tetragonal NaLi2BrI2 (I4/mmm); evGW0@PBEsol; calculated band gap Eg: 5.88 eV
trigonal Al3NPAs (P3m1), at 4 gigapascals; r2SCAN0; calculated band gap Eg: 1.20 eV
trigonal silicon dioxide (SiO2) (P-3m1); B3PW91; calculated band gap Eg: 8.72 eV; vs measured: SiO2 (phase not stated): band gap = 8.8 eV
orthorhombic Rb4AuBr3 (Cmmm), with the lattice vectors of Cs4AuBr3; DD-PBE0; calculated band gap Eg: 5.10 eV